Computed values

[HSEsol] trigonal La2LuO9Sc3 [No. 156], on the lattice of La2Y3LuO9: computed smallest direct gap = 4.861 eV
[PBEsol] TaNbCN [C2]: average DOS within approximately ±0.4 eV of the Fermi level = 0.328 states/eV per atom, ΔE relative to the C2/m configuration = -0.158 meV/atom
[SCAN] cubic ordered CaTe0.75S0.25 [No. 221]: computed smallest direct gap = 2.094 eV
[SevenNet-0 (machine-learned potential)] orthorhombic TaP (tantalum phosphide) [No. 63], -2% biaxial strain in the (001) plane (remark: doubtful: it relaxed to a cell whose proportions differ from the given one's by over 8%): cell volume per atom = 15 Å3/atom